With DFT (PBEsol), we obtain for the NaScSi2O6 pyroxene (001) surface (5.1 Å film) an ionization potential of 5.9 eV.